Relaxed structures from a DFT study of Gd on Al's site in ScAl7N8 (Cm)

They can include metastable forms and reference structures, such as a clean host or a free molecule. Learned potentials proposed many of the starting structures, and made any amorphous part.

A periodic cell (Al27GdN32Sc4), relaxed in r2SCAN with forces of up to 0.17 eV/Å left:
64
Lattice="-5.0116 6.3218 5.4805 5.0116 6.3218 -5.4805 -5.0257 6.3218 -5.484" pbc="T T T"
Al 0.101 11.024 -8.229
N -0.641 9.503 -7.418
Al -2.53 9.424 -7.349
Gd -2.496 12.644 -7.325
N -0.256 12.644 -7.289
Al 0.033 6.323 -5.462
Sc 4.985 6.322 -5.482
Al -4.987 9.483 -5.46
N -3.036 9.499 -5.481
Sc -0.016 9.501 -5.484
N 2.052 9.53 -5.523
Al -4.987 15.806 -5.46
N -3.037 15.789 -5.481
N 1.989 6.323 -5.45
N -3.102 12.645 -5.224
Al -2.473 7.889 -4.579
Al 2.543 7.978 -4.596
N -0.612 7.813 -4.543
N -5.605 7.997 -4.486
N -5.616 10.932 -4.467
Al -2.488 11.069 -4.471
N -0.591 11.174 -4.489
Al -2.488 14.22 -4.471
N -5.616 14.356 -4.466
N -5.605 17.292 -4.485
N 1.828 4.514 -2.881
N 1.829 8.13 -2.88
N -3.016 4.712 -2.763
Al -0.029 4.705 -2.78
N -3.016 7.934 -2.763
Al -0.029 7.94 -2.779
Al -4.91 7.943 -2.749
Al -4.989 11.036 -2.72
N -3.09 11.032 -2.676
Al 0.024 11.094 -2.725
Al -4.988 14.252 -2.719
N -3.09 14.256 -2.676
N -0.558 6.322 -1.961
Al -2.505 6.323 -1.864
Al -7.542 9.543 -1.869
N -5.653 9.463 -1.938
N -0.649 12.644 -1.933
N -0.538 3.137 -1.813
Al -2.431 3.167 -1.828
Al -2.431 9.478 -1.827
N -0.538 9.508 -1.813
Al -7.454 12.644 -1.826
N -5.537 12.644 -1.829
Al -2.526 12.644 -1.833
N -2.934 6.323 0.031
N -2.961 9.437 -0.042
Sc -5.029 9.466 -0.004
N -7.994 12.644 -0.017
Al -4.884 6.322 0.059
Sc -0.114 6.322 0.054
Al -2.469 10.989 0.884
Al -7.484 11.078 0.901
N -5.624 11.154 0.937
Al -2.457 4.713 0.964
N -5.603 7.793 0.992
Al -2.457 7.932 0.964
N -3.084 4.8 2.758
N -3.084 7.845 2.758
Al -4.988 7.872 2.755

A periodic cell (Al27GdN32Sc4, charge +2), relaxed in r2SCAN with forces of up to 0.15 eV/Å left:
64
Lattice="-5.0116 6.3218 5.4805 5.0116 6.3218 -5.4805 -5.0257 6.3218 -5.484" pbc="T T T"
Al 0.11 11 -8.223
N -0.652 9.495 -7.417
Al -2.516 9.444 -7.196
Gd -2.152 13.149 -7.131
N -3.398 11.799 -6.007
Sc -4.996 6.334 -5.49
Al 0.043 6.308 -5.466
N 1.985 6.344 -5.492
Sc -0.018 9.472 -5.474
N 2.035 9.543 -5.518
Al -4.994 15.809 -5.476
N -3.027 15.791 -5.522
N -3.058 9.265 -5.41
Al -4.986 9.445 -5.444
Al 2.516 7.991 -4.595
Al -2.526 10.868 -4.587
Al -2.414 7.789 -4.537
N -0.576 7.773 -4.543
N -5.641 7.956 -4.466
N -5.652 10.882 -4.452
N -0.649 11.179 -4.525
N -5.529 14.333 -4.492
N -5.619 17.305 -4.473
Al -2.43 14.556 -4.297
N 1.772 8.217 -2.91
N -3.013 4.654 -2.798
Al -0.065 7.933 -2.764
Al -4.812 7.994 -2.808
N -2.98 7.989 -2.76
N -3.1 11.068 -2.77
Al -0.009 11.119 -2.751
Al -5.009 11.04 -2.737
Al -5.009 14.244 -2.715
N -3.109 14.26 -2.661
Al -0.052 4.804 -2.626
N 1.786 4.863 -2.014
N -0.767 6.378 -1.979
Al -2.678 6.336 -1.86
N -5.681 9.437 -1.935
Al -2.408 9.516 -1.863
Al -7.582 9.655 -1.929
Al -2.509 12.65 -1.881
N -0.641 12.672 -1.94
N -0.543 3.137 -1.815
Al -2.425 3.194 -1.783
N -4.989 6.332 -1.809
N -0.536 9.551 -1.812
N -5.545 12.637 -1.83
Al -7.456 12.692 -1.839
Sc -0.247 6.247 -0.037
Sc -4.982 9.454 -0.022
N -2.922 9.484 -0.016
N -7.942 12.582 -0.017
Al -4.8 6.278 0.092
N -2.901 6.349 0.089
Al -2.381 11.085 0.684
N -5.696 7.748 0.928
Al -7.398 11.093 0.93
Al -2.465 4.713 0.972
Al -2.387 7.958 0.975
N -5.496 11.114 1.013
N -3.121 4.879 2.736
N -3.082 7.953 2.739
Al -4.984 7.894 2.758

A periodic cell (Al27GdN32Sc4, charge -2, atomic moments summing to 1.1 μB), relaxed in r2SCAN with forces of up to 0.17 eV/Å left:
64
Lattice="-5.0116 6.3218 5.4805 5.0116 6.3218 -5.4805 -5.0257 6.3218 -5.484" pbc="T T T"
Al 0.04 11.037 -8.234
Al -2.52 9.428 -7.357
N -0.638 9.491 -7.417
Gd -2.704 12.645 -7.263
N -0.331 12.645 -7.297
N 2.003 6.322 -5.46
N -2.996 9.486 -5.472
Sc -0.009 9.486 -5.481
N 2.055 9.547 -5.532
Al -4.952 9.562 -5.491
Al -4.951 15.727 -5.491
N -2.995 15.802 -5.473
Al 0.042 6.322 -5.428
N -2.986 12.644 -5.041
Al -2.465 7.884 -4.559
Al 2.572 7.995 -4.617
N -0.605 7.815 -4.519
N -5.579 8.024 -4.529
N -5.631 10.943 -4.451
N -0.555 11.152 -4.479
N -5.631 14.346 -4.45
N -5.579 17.264 -4.529
Al -2.457 11.055 -4.434
Al -2.457 14.233 -4.434
N 1.847 4.456 -2.947
N 1.846 8.19 -2.948
N -3.071 4.71 -2.766
Al -4.971 7.93 -2.753
N -3.071 7.935 -2.766
Al 0 4.702 -2.723
Al 0 7.943 -2.723
Al -4.985 11.045 -2.733
Al 0.038 11.095 -2.725
Al -4.985 14.244 -2.733
N -3.093 11.009 -2.646
N -3.092 14.279 -2.646
N -0.679 6.322 -2.07
Al -2.542 6.322 -1.879
Al -7.532 9.539 -1.878
N -5.65 9.476 -1.937
Al -2.527 12.644 -1.851
N -0.648 12.644 -1.941
N -0.559 3.109 -1.83
Al -2.443 3.187 -1.828
Al -2.443 9.458 -1.827
N -0.56 9.536 -1.83
Al -7.438 12.644 -1.813
N -5.526 12.644 -1.804
N -2.957 9.42 -0.052
Al -4.945 6.323 0.032
N -2.985 6.323 0.019
Sc -0.04 6.323 -0.045
Sc -5.021 9.48 -0.001
N -7.985 12.644 -0.008
Sc -0.021 12.644 -0.006
Al -2.44 10.972 0.864
Al -7.477 11.082 0.922
Al -2.454 4.736 0.956
N -5.567 7.815 1.002
Al -2.454 7.909 0.956
N -5.616 11.152 0.961
N -3.074 4.813 2.771
N -3.073 7.832 2.771
Al -4.973 7.872 2.756

A periodic cell (Al27GdN32Sc4, charge -4), relaxed in r2SCAN with forces of up to 0.18 eV/Å left:
64
Lattice="-5.0116 6.3218 5.4805 5.0116 6.3218 -5.4805 -5.0257 6.3218 -5.484" pbc="T T T"
Al 0.009 11.001 -8.276
Al -2.516 9.434 -7.359
N -0.634 9.473 -7.406
N -0.327 12.636 -7.335
Gd -2.726 12.636 -7.244
N 2.029 9.554 -5.557
Al -4.898 9.715 -5.587
Al -4.897 15.554 -5.587
N -2.96 6.314 -5.469
N -2.923 9.452 -5.458
Sc -0.039 9.459 -5.456
N -2.919 15.819 -5.458
Al 0.067 6.314 -5.372
N -2.953 12.635 -5.046
Al 2.611 8.012 -4.662
N -5.544 8.061 -4.591
N -5.544 17.209 -4.591
N -0.57 7.794 -4.458
Al -2.432 7.862 -4.527
N -0.555 11.153 -4.49
N -5.682 10.962 -4.408
Al -2.463 11.041 -4.449
Al -2.463 14.229 -4.448
N -5.683 14.309 -4.408
N 1.909 4.436 -3.003
N 1.906 8.192 -3.004
N -3.117 4.689 -2.775
Al -5.001 7.949 -2.795
N -3.117 7.939 -2.775
N -3.122 11.013 -2.663
Al -5.01 11.053 -2.728
Al 0.021 11.099 -2.737
Al -5.011 14.219 -2.728
N -3.123 14.258 -2.662
Al 0.05 4.692 -2.577
Al 0.048 7.937 -2.577
N -0.819 6.314 -2.089
N -0.662 12.636 -1.953
N -0.616 3.039 -1.878
Al -2.473 3.174 -1.851
Al -2.633 6.314 -1.879
Al -7.528 9.515 -1.88
N -5.646 9.476 -1.928
Al -2.473 9.454 -1.851
N -0.616 9.59 -1.878
Al -2.537 12.636 -1.869
Al -7.442 12.636 -1.792
N -5.534 12.636 -1.759
Sc -0.058 6.314 -0.157
N -2.984 9.396 -0.077
Al -4.972 6.314 0.011
N -3.041 6.314 0.029
Sc -5.053 9.49 0.023
N -2.981 12.636 0
Sc -0.014 12.635 -0.016
Al -2.4 10.936 0.818
Al -2.48 4.732 0.96
N -5.566 7.796 0.991
Al -2.481 7.896 0.96
Al -7.443 11.088 0.953
N -5.58 11.156 1.023
Al -4.99 7.851 2.744
N -3.094 4.808 2.791
N -3.094 7.82 2.791

A periodic cell (Al27GdN32Sc4, charge -3, atomic moments summing to 0.6 μB), relaxed in r2SCAN with forces of up to 0.16 eV/Å left:
64
Lattice="-5.0116 6.3218 5.4805 5.0116 6.3218 -5.4805 -5.0257 6.3218 -5.484" pbc="T T T"
Al 0.012 11.017 -8.25
N -0.639 9.481 -7.393
Al -2.518 9.431 -7.349
N -0.354 12.643 -7.311
Gd -2.744 12.68 -7.254
N 2.063 9.546 -5.559
Al -4.901 15.591 -5.575
N -2.995 9.474 -5.467
Sc -0.003 9.462 -5.453
Al -4.951 9.562 -5.501
N -2.931 15.811 -5.471
Al 0.052 6.325 -5.404
N -2.974 12.616 -5.053
Al 2.594 7.99 -4.655
N -5.562 8.002 -4.556
N -5.569 17.206 -4.555
N -0.591 7.803 -4.474
Al -2.449 7.875 -4.544
N -5.631 10.945 -4.464
N -0.55 11.149 -4.493
Al -2.463 14.217 -4.455
Al -2.453 11.035 -4.437
N -5.677 14.321 -4.414
N 1.883 8.199 -3.002
N 1.855 4.462 -2.941
N -3.106 4.694 -2.782
Al -4.983 7.925 -2.771
N -3.092 7.933 -2.769
Al -0.001 4.699 -2.716
Al -4.998 11.048 -2.748
N -3.114 11.013 -2.657
Al 0.027 11.101 -2.738
Al -5.001 14.234 -2.723
N -3.104 14.268 -2.662
Al 0.04 7.927 -2.593
N -0.755 6.271 -2.069
N -5.648 9.473 -1.957
Al -2.452 3.184 -1.853
Al -2.593 6.306 -1.886
Al -7.53 9.528 -1.892
N -0.604 9.58 -1.869
Al -2.532 12.636 -1.862
N -0.654 12.647 -1.95
N -0.568 3.104 -1.841
Al -2.466 9.461 -1.837
Al -7.44 12.642 -1.806
N -5.529 12.637 -1.787
Sc -0.045 6.37 -0.09
N -2.989 9.407 -0.059
Al -4.953 6.315 0.017
N -3.003 6.315 0.023
Sc -5.063 9.472 -0.01
N -7.982 12.641 -0.003
N -2.997 12.63 0.009
Sc -0.022 12.6 -0.012
Al -2.45 4.728 0.948
Al -2.429 10.943 0.86
Al -7.465 11.084 0.927
N -5.566 7.798 1.001
Al -2.484 7.905 0.964
N -5.602 11.151 0.962
N -3.079 4.815 2.768
N -3.09 7.831 2.787
Al -4.984 7.871 2.758

A periodic cell (Al27GdN32Sc4, charge -1, atomic moments summing to 0.5 μB), relaxed in r2SCAN with forces of up to 0.13 eV/Å left:
64
Lattice="-5.0116 6.3218 5.4805 5.0116 6.3218 -5.4805 -5.0257 6.3218 -5.484" pbc="T T T"
Al 0.058 11.031 -8.226
N -0.64 9.502 -7.391
Al -2.525 9.433 -7.337
Gd -2.603 12.702 -7.29
N -0.306 12.655 -7.294
N 1.993 6.321 -5.451
Al -4.983 9.503 -5.463
N -3.033 9.488 -5.469
Sc 0.006 9.481 -5.458
N 2.072 9.547 -5.54
Al -4.956 15.743 -5.489
N -2.997 15.795 -5.483
Al 0.034 6.326 -5.443
N -3.045 12.603 -5.126
Al -2.468 7.884 -4.561
Al 2.564 7.989 -4.625
N -0.61 7.805 -4.503
N -5.589 7.996 -4.512
N -5.597 10.958 -4.49
N -0.57 11.155 -4.486
Al -2.48 14.205 -4.457
N -5.597 17.261 -4.506
Al -2.469 11.04 -4.439
N -5.654 14.373 -4.425
N 1.844 8.191 -2.954
N 1.831 4.511 -2.873
N -3.055 4.708 -2.772
Al -0.029 4.682 -2.795
Al -4.934 7.935 -2.756
N -3.038 7.928 -2.754
Al 0.002 7.931 -2.705
Al -4.985 11.05 -2.746
N -3.093 11.017 -2.653
Al 0.033 11.097 -2.73
Al -4.992 14.256 -2.707
N -3.091 14.265 -2.663
N -0.611 6.267 -2.014
N -5.653 9.475 -1.964
Al -2.516 6.308 -1.873
Al -7.539 9.554 -1.891
N -0.65 12.644 -1.937
N -0.541 3.129 -1.822
Al -2.434 3.18 -1.838
Al -2.443 9.47 -1.814
N -0.561 9.536 -1.823
N -5.533 12.648 -1.815
Al -2.528 12.638 -1.837
Al -7.448 12.653 -1.82
Al -4.916 6.317 0.042
N -2.963 6.331 0.02
Sc -0.073 6.421 0.005
N -2.98 9.436 -0.032
Sc -5.049 9.461 -0.025
N -7.989 12.644 -0.012
Sc -0.024 12.626 -0.003
Al -2.433 4.737 0.946
Al -2.463 10.98 0.896
Al -7.484 11.078 0.907
N -5.622 11.145 0.928
N -5.591 7.794 0.998
Al -2.478 7.928 0.971
N -3.073 4.821 2.752
Al -4.985 7.871 2.759
N -3.087 7.851 2.775

A periodic cell (Al27GdN32Sc4), relaxed in r2SCAN with forces of up to 0.16 eV/Å left:
64
Lattice="-5.0116 6.3218 5.4805 5.0116 6.3218 -5.4805 -5.0257 6.3218 -5.484" pbc="T T T"
Al 0.019 11.043 -8.177
N -0.646 9.46 -7.417
Al -2.525 9.475 -7.327
Al -2.465 12.642 -7.303
N -0.549 12.643 -7.291
Al -2.524 15.809 -7.327
Gd -0.012 6.322 -5.466
N 2.277 6.32 -5.465
Al -4.982 9.466 -5.466
N -3.058 9.502 -5.481
Sc -0.014 9.538 -5.474
N 2.062 9.455 -5.472
N -2.985 12.642 -5.487
Al -4.983 15.818 -5.467
N -3.059 15.782 -5.482
N -5.62 10.937 -4.555
N -5.621 14.348 -4.554
Al -2.539 7.939 -4.501
Al 2.633 7.932 -4.517
N -5.531 7.999 -4.463
Al -2.482 11.084 -4.548
N -0.609 11.184 -4.498
Al -2.483 14.201 -4.548
N -5.53 17.285 -4.462
N -0.696 8.045 -4.35
Al -5.006 11.024 -2.812
Al 0.022 11.072 -2.752
Al -5.007 14.26 -2.812
N -3.103 4.72 -2.677
Al 0.024 4.704 -2.67
N 1.938 4.753 -2.729
Al -4.993 7.92 -2.697
N -3.103 7.921 -2.677
Al 0.024 7.936 -2.67
N 1.938 7.887 -2.729
N -3.087 11.057 -2.729
N -3.089 14.228 -2.729
N -5.647 12.642 -2.12
N -0.567 12.642 -1.963
N -0.614 6.32 -1.948
N -5.658 9.502 -1.937
Al -7.514 12.642 -1.903
Al -2.434 12.643 -1.872
Al -2.444 3.142 -1.815
N -0.535 3.116 -1.788
Al -2.506 6.321 -1.837
Al -2.445 9.499 -1.814
N -0.536 9.526 -1.789
Al -4.983 6.319 0.026
N -3.028 6.32 0.019
Sc -0.027 6.321 0.005
Sc -5.026 9.423 0.005
N -2.95 9.508 0.01
N -7.893 12.641 -0.006
Sc -0.009 12.643 -0.004
Al -2.464 4.713 0.934
Al -2.464 7.927 0.934
N -5.621 7.776 0.983
Al -7.551 11.022 0.979
Al -2.378 11.031 0.964
N -5.708 10.918 1.129
N -3.1 4.729 2.73
Al -4.99 7.891 2.729
N -3.101 7.912 2.731

A periodic cell (Al27GdN32Sc4, charge +2), relaxed in r2SCAN with forces of up to 0.20 eV/Å left:
64
Lattice="-5.0116 6.3218 5.4805 5.0116 6.3218 -5.4805 -5.0257 6.3218 -5.484" pbc="T T T"
Al 0.011 11.049 -8.164
N -0.646 9.463 -7.411
Al -2.528 9.474 -7.317
Al -2.467 12.642 -7.295
N -0.552 12.642 -7.283
Al -2.527 15.811 -7.317
N 2.286 6.322 -5.468
Al -4.983 9.467 -5.468
N -3.047 9.497 -5.466
Sc -0.027 9.541 -5.468
N 2.047 9.452 -5.46
N -2.995 12.643 -5.48
Al -4.984 15.82 -5.469
N -3.048 15.788 -5.466
N -5.63 10.931 -4.554
N -5.63 14.355 -4.555
Al -2.566 7.936 -4.483
Al 2.618 7.94 -4.502
N -5.534 7.994 -4.46
Al -2.493 11.089 -4.538
N -0.616 11.184 -4.488
Al -2.493 14.197 -4.539
N -5.534 17.292 -4.46
N -0.709 8.024 -4.322
Al -4.998 11.001 -2.823
Al -4.999 14.285 -2.825
N -3.109 4.719 -2.667
N 1.939 4.751 -2.716
Al -5.002 7.914 -2.684
N -3.11 7.923 -2.667
N 1.938 7.89 -2.715
N -3.092 11.056 -2.722
Al 0.026 11.059 -2.749
N -3.092 14.231 -2.722
Al 0.032 4.693 -2.645
Al 0.031 7.948 -2.646
N -5.649 12.643 -2.175
N -0.634 6.321 -1.967
N -0.576 12.643 -1.985
N -5.657 9.5 -1.93
Al -7.532 12.642 -1.913
Al -2.448 12.644 -1.885
Al -2.456 3.141 -1.801
N -0.537 3.114 -1.782
Al -2.536 6.321 -1.822
Al -2.456 9.501 -1.801
N -0.537 9.528 -1.783
Al -4.984 6.321 0.038
N -3.032 6.32 0.029
Sc -0.038 6.32 0.004
Sc -5.039 9.424 0.012
N -2.965 9.512 0.02
N -7.882 12.643 -0.006
Gd -5.065 12.64 -0.028
Sc -0.024 12.642 -0.015
Al -2.481 4.713 0.936
Al -2.482 7.928 0.935
N -5.627 7.781 0.992
Al -7.577 11.028 0.997
Al -2.394 11.024 0.977
N -5.72 10.939 1.159
N -3.098 4.727 2.739
Al -4.985 7.905 2.732
N -3.097 7.914 2.738

A periodic cell (Al27GdN32Sc4, charge -2), relaxed in r2SCAN with forces of up to 0.34 eV/Å left:
64
Lattice="-5.0116 6.3218 5.4805 5.0116 6.3218 -5.4805 -5.0257 6.3218 -5.484" pbc="T T T"
Al -0.009 11.065 -8.166
N -0.708 9.527 -7.442
Al -2.557 9.492 -7.327
Al -2.487 12.643 -7.309
N -0.583 12.644 -7.287
Al -2.556 15.794 -7.325
Sc -0.026 9.332 -5.502
Al -4.993 9.461 -5.456
N -3.078 9.487 -5.478
N 2.082 9.482 -5.465
N -2.97 12.643 -5.482
Al -4.996 15.822 -5.454
N -3.08 15.8 -5.479
Sc -5.038 12.644 -5.385
Al -2.458 11.058 -4.566
Al -2.461 14.229 -4.566
Al -2.567 7.888 -4.49
Al 2.625 7.947 -4.53
N -5.539 8.006 -4.45
N -5.624 10.915 -4.526
N -0.595 11.133 -4.536
N -5.623 14.368 -4.521
N -5.539 17.281 -4.453
N -0.782 7.944 -4.258
Al -5.029 10.984 -2.762
Al 0.021 11.048 -2.792
Al -5.032 14.299 -2.754
Al -0.025 4.745 -2.652
N 1.898 4.768 -2.741
Al -5.018 7.901 -2.683
N 1.902 7.875 -2.739
N -3.08 11.051 -2.744
N -3.079 14.234 -2.744
N -3.143 4.734 -2.646
N -3.14 7.908 -2.648
Al -0.022 7.898 -2.649
N -5.717 12.638 -2.22
N -5.715 9.441 -1.958
N -0.537 12.642 -2.035
Al -7.558 12.643 -1.894
Al -2.381 12.643 -1.935
N -0.541 3.113 -1.778
Al -2.454 3.154 -1.806
Al -2.525 6.321 -1.796
N -0.636 6.321 -1.826
Al -2.452 9.487 -1.805
N -0.541 9.529 -1.778
Gd -4.838 12.643 -0.22
Al -5.009 6.322 0.038
N -2.926 9.479 0.015
Sc -5.034 9.631 -0.017
N -8.007 12.643 -0.028
N -2.569 12.644 -0.028
Sc -0.117 12.644 -0.026
N -3.046 6.32 0.051
Al -2.474 4.713 0.942
N -5.609 7.832 0.944
Al -2.473 7.927 0.943
Al -2.388 11.017 0.949
Al -7.583 11.074 0.992
N -5.799 11.019 1.22
N -3.113 4.715 2.731
Al -4.991 7.915 2.688
N -3.114 7.927 2.731

A periodic cell (Al27GdN32Sc4, charge -2, atomic moments summing to 1.2 μB), relaxed in r2SCAN with forces of up to 0.19 eV/Å left:
64
Lattice="-5.0116 6.3218 5.4805 5.0116 6.3218 -5.4805 -5.0257 6.3218 -5.484" pbc="T T T"
Al 0 11.05 -8.168
N -0.685 9.496 -7.427
Al -2.544 9.484 -7.331
Al -2.473 12.642 -7.325
N -0.567 12.642 -7.292
Al -2.544 15.8 -7.331
Sc 0.036 9.405 -5.504
N -3.081 9.5 -5.489
N 2.142 9.517 -5.478
N -2.946 12.642 -5.496
N -3.08 15.785 -5.489
Al -4.996 9.476 -5.448
Sc -5.011 12.642 -5.421
Al -4.995 15.808 -5.448
Al 2.61 7.947 -4.566
Al -2.439 11.06 -4.572
Al -2.439 14.224 -4.572
Al -2.579 7.92 -4.495
N -5.589 10.945 -4.505
N -0.575 11.15 -4.531
N -5.589 14.339 -4.505
N -5.536 8.015 -4.448
N -5.535 17.269 -4.447
N -0.787 8.027 -4.276
N 1.914 4.76 -2.752
N 1.914 7.88 -2.752
N -3.05 11.047 -2.758
Al 0.029 11.055 -2.785
N -3.05 14.237 -2.758
N -3.133 4.73 -2.654
Al -0.006 4.721 -2.666
Al -5.012 7.912 -2.688
N -3.134 7.91 -2.654
Al -0.006 7.92 -2.665
Al -4.987 11.012 -2.737
Al -4.987 14.272 -2.737
N -5.697 12.642 -2.148
N -0.539 12.642 -2.026
N -0.62 6.32 -1.874
N -5.697 9.465 -1.947
Al -7.55 12.642 -1.888
Al -2.399 12.642 -1.91
N -0.519 3.113 -1.776
Al -2.428 3.154 -1.817
Al -2.513 6.32 -1.81
Al -2.428 9.487 -1.817
N -0.52 9.528 -1.776
Gd -4.998 12.647 -0.053
Al -4.983 6.32 0.03
N -3.022 6.32 0.041
N -2.87 9.445 0.003
Sc -4.976 9.555 -0.025
N -7.98 12.642 -0.014
N -2.581 12.641 -0.028
Sc -0.141 12.642 -0.019
Al -2.439 4.73 0.949
N -5.586 7.812 0.949
Al -2.439 7.91 0.949
Al -2.4 11.014 0.915
Al -7.59 11.043 0.986
N -5.797 10.937 1.203
N -3.102 4.723 2.73
Al -4.983 7.908 2.695
N -3.102 7.917 2.73

A periodic cell (Al27GdN32Sc4, charge -4), relaxed in r2SCAN with forces of up to 0.18 eV/Å left:
64
Lattice="-5.0116 6.3218 5.4805 5.0116 6.3218 -5.4805 -5.0257 6.3218 -5.484" pbc="T T T"
Al -0.039 11.037 -8.135
N -0.654 9.456 -7.374
Al -2.518 9.474 -7.294
Al -2.464 12.642 -7.29
N -0.576 12.642 -7.262
N -3.109 9.483 -5.471
N 2.204 9.598 -5.527
N -3.111 15.801 -5.471
Sc 0.089 9.26 -5.427
Al -5.032 9.455 -5.431
Sc -4.964 12.643 -5.41
N -2.907 12.642 -5.448
Al -5.034 15.83 -5.431
Al 2.5 7.961 -4.624
Al -2.412 11.023 -4.568
Al -2.413 14.262 -4.568
Al -2.632 7.88 -4.489
N -5.573 10.959 -4.505
N -0.549 11.112 -4.537
N -5.574 14.325 -4.505
N -5.598 8.031 -4.403
N -5.599 17.255 -4.403
N -0.889 7.999 -4.18
Al -4.981 11.015 -2.755
N -3.044 11.028 -2.757
Al 0.07 11.051 -2.793
Al -4.981 14.269 -2.754
N -3.044 14.257 -2.757
N 1.93 4.754 -2.677
Al -5.05 7.926 -2.654
N 1.929 7.887 -2.677
Al 0.01 4.731 -2.649
N -3.184 4.755 -2.642
N -3.183 7.887 -2.643
Al 0.01 7.91 -2.649
N -5.627 12.642 -2.129
N -0.494 12.642 -2.079
Al -2.346 12.643 -1.969
N -5.666 9.506 -1.893
N -0.495 3.1 -1.776
Al -2.405 3.198 -1.843
Al -2.522 6.321 -1.801
N -0.618 6.321 -1.827
Al -2.406 9.444 -1.843
Al -7.53 9.489 -1.813
N -0.496 9.541 -1.777
Al -7.495 12.642 -1.846
N -2.449 12.645 -0.127
N -2.808 9.367 -0.046
N -8.045 12.642 -0.03
Gd -4.807 12.636 -0.023
Sc -0.25 12.642 -0.017
Al -4.987 6.32 0.051
N -3.031 6.321 0.056
Sc -4.925 9.702 0.053
Al -2.421 4.752 0.94
N -5.561 7.85 0.943
Al -2.422 7.89 0.94
Al -2.513 11.005 0.856
Al -7.645 11.081 0.991
N -5.903 10.959 1.302
N -3.058 4.729 2.735
Al -4.942 7.912 2.687
N -3.058 7.913 2.735

A periodic cell (Al27GdN32Sc4, charge -4, atomic moments summing to 1.2 μB), relaxed in r2SCAN with forces of up to 0.23 eV/Å left:
64
Lattice="-5.0116 6.3218 5.4805 5.0116 6.3218 -5.4805 -5.0257 6.3218 -5.484" pbc="T T T"
Al -0.021 11.048 -8.154
N -0.687 9.51 -7.405
Al -2.532 9.484 -7.314
Al -2.46 12.645 -7.312
N -0.566 12.644 -7.291
Al -2.537 15.796 -7.32
Sc 0.112 9.305 -5.485
N -3.102 9.488 -5.491
N 2.224 9.575 -5.508
N -2.909 12.645 -5.482
N -3.112 15.793 -5.493
Al -5.019 9.476 -5.437
Sc -4.972 12.643 -5.39
Al -5.024 15.805 -5.44
Al 2.553 7.948 -4.604
Al -2.399 11.032 -4.599
N -0.538 11.131 -4.567
Al -2.4 14.257 -4.596
Al -2.608 7.894 -4.508
N -5.552 10.955 -4.472
N -5.556 14.33 -4.468
N -5.559 8.016 -4.442
N -5.553 17.263 -4.431
N -0.845 7.998 -4.254
N -2.997 11.03 -2.801
Al 0.049 11.049 -2.814
N -3.014 14.252 -2.786
Al 0.001 4.733 -2.678
N 1.926 4.763 -2.709
Al -5.034 7.917 -2.681
N -3.156 7.897 -2.656
Al 0.001 7.906 -2.682
N 1.918 7.872 -2.723
Al -4.958 11.007 -2.659
Al -4.969 14.268 -2.672
N -3.163 4.747 -2.645
N -5.702 12.644 -2.146
N -0.507 12.646 -2.087
Al -2.368 12.634 -1.967
N -5.713 9.441 -1.933
Al -7.534 12.642 -1.868
N -0.497 3.115 -1.788
Al -2.407 3.177 -1.842
Al -2.508 6.322 -1.807
N -0.611 6.322 -1.841
Al -2.411 9.472 -1.841
N -0.498 9.526 -1.791
N -2.454 12.628 -0.101
Al -4.965 6.329 0.024
N -3.002 6.326 0.048
N -2.783 9.4 -0.025
Sc -4.894 9.688 -0.002
N -8.045 12.641 -0.027
Gd -4.839 12.608 -0.036
Sc -0.215 12.639 -0.039
N -5.55 7.849 0.91
Al -2.447 11.007 0.899
Al -2.399 4.746 0.957
Al -2.404 7.901 0.955
Al -7.64 11.063 0.977
N -5.886 10.953 1.252
N -3.085 4.72 2.727
Al -4.962 7.918 2.665
N -3.085 7.924 2.729

A periodic cell (Al27GdN32Sc4, charge -3, atomic moments summing to 0.6 μB), relaxed in r2SCAN with forces of up to 0.17 eV/Å left:
64
Lattice="-5.0116 6.3218 5.4805 5.0116 6.3218 -5.4805 -5.0257 6.3218 -5.484" pbc="T T T"
Al -0.04 11.044 -8.152
N -0.696 9.488 -7.41
Al -2.551 9.479 -7.322
Al -2.495 12.636 -7.315
N -0.597 12.637 -7.283
Al -2.549 15.795 -7.322
Sc 0.028 9.287 -5.465
N -3.105 9.483 -5.482
N 2.138 9.538 -5.502
N -2.951 12.638 -5.478
N -3.105 15.792 -5.485
Al -5.021 9.454 -5.448
Sc -5.016 12.637 -5.389
Al -5.022 15.82 -5.449
Al 2.552 7.943 -4.593
Al -2.443 11.038 -4.573
Al -2.442 14.239 -4.574
Al -2.615 7.882 -4.493
N -5.607 10.925 -4.516
N -0.582 11.121 -4.544
N -5.606 14.348 -4.516
N -5.579 8.012 -4.432
N -5.58 17.262 -4.433
N -0.858 7.972 -4.217
Al -5.018 10.992 -2.755
N -3.07 11.034 -2.755
Al 0.035 11.041 -2.802
N -3.069 14.24 -2.757
Al -5.016 14.282 -2.755
Al -0.023 4.734 -2.654
N 1.9 4.754 -2.733
Al -5.05 7.908 -2.672
Al -0.023 7.895 -2.654
N 1.9 7.875 -2.734
N -3.18 4.739 -2.649
N -3.179 7.891 -2.649
N -5.686 12.637 -2.176
N -0.521 12.636 -2.065
Al -2.368 12.637 -1.958
N -5.706 9.463 -1.929
Al -7.541 12.637 -1.883
N -0.528 3.102 -1.78
Al -2.439 3.171 -1.83
Al -2.533 6.315 -1.803
N -0.636 6.315 -1.822
Al -2.438 9.458 -1.829
N -0.527 9.527 -1.782
Gd -4.854 12.638 -0.103
N -2.501 12.64 -0.093
Al -5.006 6.316 0.036
N -3.044 6.315 0.047
N -2.872 9.413 -0.022
Sc -4.981 9.667 0.016
N -8.04 12.636 -0.036
Sc -0.202 12.637 -0.026
Al -2.456 4.726 0.938
N -5.593 7.833 0.935
Al -2.455 7.904 0.937
Al -2.463 11.011 0.886
Al -7.626 11.068 0.987
N -5.87 10.979 1.264
N -3.097 4.715 2.727
Al -4.978 7.91 2.678
N -3.099 7.915 2.726
